DFT results

DD-RSH-CAM run on InAl3As4 (P-43m), Gd on Al's site, an ordered alloy finished: d_NN(Gd–As) at q = 0 = 2.78 Å, Gd off-site displacement, q = 0 = 0.04 Å